{"formula": "ordered CsNaTe0.5S0.5", "sg": "P4mm", "case": "substitutional As impurity at the S site, 1 in every 4 substituted", "xc": "DFT (PBE)", "energy of substitution [eV]": 2.56}
{"formula": "ordered MoS0.5Se0.5Te", "sg": "P3m1", "case": "substitutional P impurity at the S site, 1 in every 4 substituted", "xc": "PBE+D3(BJ)", "energy of substitution [eV]": 1.22}
{"formula": "clausthalite (PbSe)", "case": "substitutional S impurity at the Se site, 1 in every 16 substituted", "xc": "r2SCAN+rVV10", "energy of substitution [eV]": -0.04}
{"formula": "tantalum tungsten sulfide TaWS4", "sg": "P-6m2", "case": "substitutional Cr impurity at the Ta site, (0001)-oriented, in-plane biaxial strain of +1%, 1 of 4 sites doped", "xc": "PET-OMat-S (machine-learned potential)", "remark": "doubtful: it includes the strain energy of another functional's geometry", "energy of substitution [eV]": 1.12}